Calculated properties

| compound | case | theory | remark | thermochemical threshold energy at 0 K [eV] |
|---|---|---|---|---|
| gas-phase electron-impact dissociative ionization e + SnCl$_2$Br$_2$ → SnCl$_2$Br⁺ + Br + 2e | - | PBE0-D3(BJ)//ωB97X-D3(BJ) | not checked against measurements | 11.49 |
| MoHF⁻ formation by electron attachment to gas-phase MoH$_2$F with loss of a neutral hydrogen atom | - | CCSD(T)//ωB97X-D3(BJ) | not checked against measurements | 1.22 |
| the gas-phase ion-pair formation e⁻ + SiMe2(NC4H8) → SiMe2⁻ + NC4H8⁺ (rearranged) + e⁻ | ligand: pyrrolidino | r²SCAN-D4//ωB97X-D3(BJ) | not checked against measurements | 7.67 |
| dissociative ionization of gaseous TiF$_3$ into TiF$_2$ + F⁺ + 2 e⁻ by electron impact | - | CCSD(T)//ωB97X-D3(BJ) | not checked against measurements | 23.80 |
| the gas-phase dissociative ionization e⁻ + HfHF3 → HfHF2 + F⁺ + 2 e⁻ | - | PBE0-D3(BJ)//ωB97X-D3(BJ) | not checked against measurements | 24.40 |
| gas-phase dissociative electron attachment e⁻ + Ta(iPr)Cl4 → TaCl4 + iPr⁻ | - | PBE0-D3(BJ)//ωB97X-D3(BJ) | not checked against measurements | 2.43 |
| gas-phase dissociative electron attachment e⁻ + HfCpF3 → HfF3 + Cp⁻ | - | r²SCAN-D4//ωB97X-D3(BJ) | not checked against measurements | 2.51 |
| gas-phase reaction of a free electron with CH2FCH=CH2 to produce the negative ion CH2FCHCH⁻ and one H atom | parent molecule: 3-fluoropropene | ωB97M-V//ωB97X-D3(BJ) | not checked against measurements | 3.51 |